Simulation summary

HfO2 with the monoclinic P21/c structure, Cr acceptors on 18.8% of the cation sublattice, O-site vacancies (4.69%) providing charge compensation, 0 GPa, Hf26Cr6O61 quasirandom supercell, single configuration
functional: r²SCAN+rVV10
effective CN of Cr: 5.0
average bond length of Cr: 1.976 Å
effective CN of Hf: 6.5
average bond length of Hf: 2.112 Å
effective CN of O: 3.3
average bond length of O: 2.087 Å

polar Pca2₁ phase of ZrO2 with 6.25 cat.% Cr and compensating vacancies on 1.56% of O sites, 0 GPa, Zr30Cr2O63 quasirandom supercell, single configuration
functional: r²SCAN+rVV10
effective CN of Cr: 5.5
average bond length of Cr: 2.004 Å
effective CN of Zr: 6.6
average bond length of Zr: 2.139 Å
effective CN of O: 3.4
average bond length of O: 2.131 Å

polar Pca2₁ phase of Hf0.5Zr0.5O2 with 6.25 cat.% Cr and compensating vacancies on 1.56% of O sites, 0 GPa, Hf15Zr15Cr2O63 quasirandom supercell, single configuration
functional: r²SCAN+rVV10
effective CN of Cr: 5.4
average bond length of Cr: 2.003 Å
effective CN of Hf: 6.6
average bond length of Hf: 2.125 Å
effective CN of Zr: 6.6
average bond length of Zr: 2.139 Å